Calculated properties

We ran r2SCAN+rVV10 on Pca2₁ Hf0.5Zr0.5O2 with 3.12% Si on the cation sites (zero external stress, one Zr16Hf15SiO64 SQS supercell, one domain, index 1 for the long axis and 3 for the polar axis, pointing along P relative to fluorite) (remark: not checked against measurements) and found that its elastic constant C11 is 389 GPa, its elastic constant C22 is 389 GPa, its elastic constant C33 is 375 GPa, its elastic constant C23 is 132 GPa, its elastic constant C13 is 115 GPa and its elastic constant C12 is 151 GPa.

When wurtzite AlN with Ca on 8.33% of the cation sites and Ti on 8.33% of the cation sites ((0001) film at -3% biaxial strain, one quasi-random Al40Ca4Ti4N48 cell, single domain) is calculated with r2SCAN+rVV10 (remark: not checked against measurements), the elastic constant C11 is 378 GPa, the elastic constant C12 is 174 GPa, the elastic constant C13 is 125 GPa, the elastic constant C33 is 372 GPa and the elastic constant C44 is 86 GPa.

We ran PBEsol on Pca2₁ Hf0.5Zr0.5O2 with 6.25% Ti on the cation sites ((001)-oriented film, ε = -3% (biaxial), one Hf15Zr15Ti2O64 special quasirandom structure, monodomain, x1 along the long cell axis, x3 along P referenced to fluorite) (remark: not checked against measurements) and found that its elastic constant C11 is 470 GPa, its elastic constant C22 is 388 GPa, its elastic constant C33 is 415 GPa, its elastic constant C23 is 161 GPa, its elastic constant C13 is 148 GPa and its elastic constant C12 is 216 GPa.

When wurtzite AlN co-doped with B (4.17% of cation sites) and Y (4.17% of cation sites) (fully relaxed, single Al44B2Y2N48 SQS, single domain) is calculated with PBEsol (remark: not checked against measurements), the elastic constant C11 is 356 GPa, the elastic constant C12 is 137 GPa, the elastic constant C13 is 114 GPa, the elastic constant C33 is 338 GPa and the elastic constant C44 is 104 GPa.